1. non-crystalline SiO2 carrying 4.1 OH per nm² of surface, N atom (in a molecule with no bond to the surface; bonded to 2 C and Si; accepting an H bond from O) of intact adsorbed SiH2(NEt2)2, adsorbed at an areal density of 0.69/nm²: HSE06 ΔSCF on r2SCAN+rVV10 geometries (remark: its lab check passed, but had no case like this; one small patch, and a learned potential made the glass; the surface is metastable, as it has a lower form) core-level N 1s binding energy (from the vacuum level of the adsorbate-free surface, calibrated to one measured line) 403.92 eV
2. F/a-Al2O3 at 7.2 F atoms nm⁻², surface F atom (bonded to 2 Al; 0.1 Å above the adsorbate-free surface's top heavy atom) beside reacted MoF6 (turned into F6MoO (with O from the slab, on Al)), adsorbed at an areal density of 0.90/nm²: r2SCAN+rVV10 (remark: one small patch, and a learned potential made the glass; the surface is metastable, as it has a lower form; other products may be lower) shortest bond length F-Al 1.84 Å, longest bond length F-Al 1.87 Å
3. aqueous cleavage of the Si-O bond of Si(OH)2-O in the ring Si(OH)2O(SiH2O)4 (a cluster model of SiO2) by OH⁻, associative pathway, 3 additional explicit waters, etchant concentration 1 mol/L: PBE0-D3(BJ)/SMD//B3LYP-D4 (remark: this method missed its lab check) Gibbs energy of the reactant complex relative to the separated reactants (25 °C) -27.7 kJ/mol, Gibbs energy of the first transition state relative to the separated reactants (Si-O forms and H transfer, 25 °C) 40.7 kJ/mol, Gibbs energy of the intermediate relative to the separated reactants (adduct, 25 °C) 6.4 kJ/mol, Gibbs energy of the second transition state relative to the separated reactants (Si-O breaks, 25 °C) 25.5 kJ/mol, Gibbs energy of the product complex relative to the separated reactants (25 °C) -32.0 kJ/mol
4. bare W(110), O atom (bonded to 3 W of the surface) of reacted N2O (split into N2 (on W) and O (on W)), coverage 0.88 per nm²: r2SCAN+rVV10 (remark: other products may be lower) shortest bond length O-W (to the surface) 2.01 Å, longest bond length O-W (to the surface) 2.07 Å, height above the adsorbate-free surface's top heavy atom 1.2 Å
5. O vacancy filled by one H in amorphous In2O3, averaged over 11 sites, each with 4 In neighbours: HSE06 hybrid DFT (remark: a learned potential made the glass; not checked against measurements) reaction energy per H of filling the vacancy from H2 gas (negative if favourable) (charge +2 when empty and +1 when filled, Fermi level at the conduction band minimum) 0.18 eV
6. monoclinic HfO2 [P21/c], interstitial O, net spin 1 μB at charge -1 and 0 μB at charge -2: r2SCAN meta-GGA (remark: one charge is never the lowest (negative U); such energies were too low in their lab check) vertical emission energy if radiative (electron capture at charge -1) 1.46 eV
7. clean NiSi(010) with adsorbed WOCl4, face indexed in Pnma with b the shortest axis, molecularly adsorbed at 0.89 per nm²: rev-vdW-DF2 (remark: may include a relaxation of the slab itself; the thin slab distorts; the surface is metastable, as it has a lower form; at best metastable, as a reacted form is lower in r2SCAN+rVV10) shortest bond from adsorbate W to surface Si 2.55 Å
8. Si dangling bond (backed by two O and one Ge) near the interface of SiO2 on Ge(001), 1.1 Å into the amorphous SiO2 from interface 2, total charge +1, reaction: Si-H + H in a bond of the channel → bare Si + H2: HISS (remark: one path at one site in one model; the bonds that change differ from those named; more than one step, with one saddle converged; the same calculation in HSE06 missed its lab check) energy of the transition state relative to the neutral dangling bond alone, H2 in the gas and a hole at the valence edge of Ge 1.16 eV
9. the reaction Ti(N(CH3)2)3Cp(g) + Al(CH3)3(g) → TiAl(s) + 15/4 C2H4(g) + 3 HCN(g) + 7/2 CH4(g): RPBE//rev-vdW-DF2 (remark: this method missed its lab check, putting depositions too far uphill) electronic reaction energy 3.97 eV, reaction free energy with each gas at 1 bar (200 °C) -2.29 eV, reaction free energy with each gas at 1 bar (300 °C) -3.47 eV, reaction free energy with each gas at 1 bar (400 °C) -4.63 eV
10. clean GaAs(001)(2×4)-β2, reaction Al(CH3)3(g) → Al(CH3)2* + CH3* (dissociative adsorption) at the two atoms of one dimer (bare As and bare As), dimer of the uppermost layer, lateral cell area of 2.55 nm²: r2SCAN+rVV10 Al-As distance at the transition state (a bond that the reaction forms) 4.24 Å, C-As distance at the transition state (a bond that the reaction forms) 2.16 Å, Al-C distance at the transition state (a bond that the reaction breaks) 2.40 Å, lower bound on the transition state's imaginary frequency 97 cm-1
11. ZnInGaO4 [R3m, no. 160], Be_{Ga} defect: DD-RSH-CAM (remark: the carriers may be the host's own; a charge may not be stable; the host's gap may be too wide; this method missed its lab check) transition level above valence band (+1/0) 1.76 eV, transition level below conduction band (+1/0) 2.70 eV
12. H–Ge(111) (one Ge–H bond per surface Ge), band of the symmetric Hf-Cl stretch of Cl bonded to Hf (one mode per cell) at the reacting site after the step Ge-H* + HfCl4 → Ge-HfCl3* + HCl, slab model with a cell area of 1.2 nm²: DFT (PBEsol) (remark: the product may have lower forms) harmonic wavenumber 380 cm-1
13. the gas-phase dissociation AlCl → Al + Cl: CCSD(T)//ωB97X-D3(BJ) (remark: not checked against measurements) bond dissociation energy at 0 K 5.17 eV
14. amorphous mixed oxide of indium, gallium and zinc in the atomic proportions 5:1:3, In atom (bonded to 6 O at 2.10 to 2.31 Å), quenched structure 2, no defects: r2SCAN with semicore states (remark: such values missed their lab check, which had only other elements; a learned potential made the glass) quadrupole coupling C_Q of ¹¹⁵In -105 MHz
15. face-centered cubic Ir, Sb_{Ir} defect: r2SCAN meta-GGA (remark: the same calculation in PBEsol missed its lab check) relaxation volume 5.0 Å³, slope of the formation energy with tensile biaxial strain in the (111) plane -176 meV/%, slope of the formation energy with tensile strain under uniaxial stress along [100] -52 meV/%
16. initially pristine TiN (100), with 2.8 N per nm² replaced by O, reaction N(surface) + 1/2 O2(g) → O(surface) + 1/2 N2(g), in-plane supercell area: 0.71 nm2: rev-vdW-DF2//r2SCAN+rVV10 (remark: not checked against measurements) mean reaction energy (from zero up to this coverage) -2.09 eV
17. AlH(iPr-amd) adsorbed on Al/Ni-terminated NiAl(110), iPr-amd: N,N'-diisopropylacetamidinate: rev-vdW-DF2 (remark: this method missed its lab check) formation energy (against Al(s), CH4(g), NH3(g) and H2(g)) 4.06 eV
18. InGaZnO4 (R3m) with B on 25% of the In sites (3.1×10²¹ cm⁻³), crystal with Ga and Zn in separate layers, periodic array of neutral dopants, at the undoped r2SCAN lattice, site symmetry m, no spin-orbit coupling: r2SCAN meta-GGA (remark: the same calculation in HSE06 missed its lab check; the host is distorted throughout the cell) calculated change in the band gap on doping (between the host-like band edges) 0.177 eV
19. rutile-phase TiO2 containing 1 Mg in place of Ti and 1 vacant O site per 8 formula units, lowest-energy config. found, fully strained (101) epi film on SnO2, SG P1, ideal rutile a, b, c axes: DFT (PBEsol) (remark: not checked against measurements; for one orientation of the dopants; the cell is polar, so this may be a frozen ferroelectric's response; undoped rutile TiO2 comes out much too soft; includes local shifts around the defects) ionic polarization from formal charges 20.1 μC/cm²
20. cyclic fragment cyclo[CH2CH2CH2CH2CH2] on the Si-terminated IrSi(011) slab (cell axes b < a < c): rev-vdW-DF2 (remark: this method missed its lab check) adsorption energy (negative if bound) -0.50 eV, formation energy (against CH4(g) and H2(g)) 2.96 eV
21. polar o-phase (Pca21) ZrO2 (101) film with 8 layers of metal ions and vacuum on both sides, polar axis ∥ c, biaxial strain ε = +1.5%, uncapped: one-shot HSE06 on r2SCAN+rVV10 orbitals and geometries (remark: not checked against measurements; it may have no barrier to the lower form; only metastable; the k-mesh can miss a band edge) electron affinity (from the bulk band edge, polarization's positive face) 1.08 eV, electron affinity (from the bulk band edge, polarization's negative face) 2.34 eV
22. Si3H8 adsorbed on the bare (111) facet of Cu, molecularly adsorbed at 1.14 per nm²: r2SCAN+rVV10 (remark: partly dissociated, with a bond stretched by over 18%) work function change on adsorption -0.44 eV
23. the reaction SiH2OCH3* → SiHOCH3* + H* on Si-terminated ZrSi2(021) (axes c < a < b): rev-vdW-DF2 (remark: this method missed its lab check) activation barrier from the adsorbed reactant 0.51 eV
24. gaseous As(OEt)⁻, doublet, anion of: ethoxoarsenic: ωB97X-D3(BJ) zero-point energy 1.892 eV
25. the gas-phase dissociation ZrCl3(OPh)⁻ → ZrCl3⁻ + OPh: ωB97M-V//ωB97X-D3(BJ) (remark: not checked against measurements; a ground state's spin is unsure) dissociation energy at 0 K 4.13 eV
26. octafluorocyclobutane adsorbed on bare Mo(110), molecularly adsorbed at 0.89 per nm²: r2SCAN+rVV10 (remark: this method missed its lab check) adsorption energy (negative if bound) -0.41 eV
27. uncharged 180° domain wall in an NbOI2-type monolayer of NbOI2, at +2% strain along the metal-oxygen chain axis with the other axis held, started between two pairs of chains, two walls per 2 cells: r2SCAN+rVV10 (remark: not checked against measurements; the wall may be at a saddle, and functionals differ widely) wall energy (negative if stripes are preferred) 0.37 meV/Å, peak polar displacement between the walls as a share of the uniform layer's 0.99
28. diamond cubic Si [Fd-3m], interstitial H next to interstitial O, charge 0, spin 1/2, about Cs symmetry, nucleus: Si with 4 Si at 2.35 to 2.36 Å, 3.51 Å from the atom with the most spin, mean of 2 alike: r2SCAN on HSE06 geometries (remark: this charge is never the stable one; probably depends on the cell's size) net spin on the atom (in its Voronoi cell) 0.019 electrons
29. adsorbed AlBr2Cl on Al/Sc-terminated Al3Sc(111): rev-vdW-DF2 (remark: this method missed its lab check on binding energies) harmonic free energy of adsorption at 10 Pa (200 °C) -0.73 eV, harmonic free energy of adsorption at 10 Pa (300 °C) -0.48 eV, harmonic free energy of adsorption at 10 Pa (400 °C) -0.23 eV
30. La-substituted wurtzite Al0.67Sc0.33N (16.7% cation-site substitution), σ = 0, monodomain, single SQS configuration, Al24Sc16La8N48: DFT (PBEsol) (remark: not checked against measurements) piezoelectric constant e33 2.26 C/m², piezoelectric constant e31 -0.72 C/m², piezoelectric constant e15 -0.51 C/m², piezoelectric constant e31,f of a clamped film -2.15 C/m²
31. calcium-doped zinc blende ZnO, 25 at.% on the cation sublattice, zero external stress, random alloy modelled by one Zn36Ca12O48 SQS: HSE06 on r2SCAN+rVV10 geometries (remark: not checked against measurements) energy relative to the wurtzite phase 49.3 meV per formula unit
32. hydroxylated wurtzite ZnO(0001), with 5.6 bridging OH per nm², etch step *Zn + *OH + HCl(g) → *Zn-Cl + H2O(g) (HCl turning OH into H2O), in-plane supercell area: 1.08 nm2: rev-vdW-DF2//r2SCAN+rVV10 (remark: not checked against measurements; no saddle was found; the polar slab has an unscreened field) overall barrier (largest rise from any state to a later one, desorption included) 1.00 eV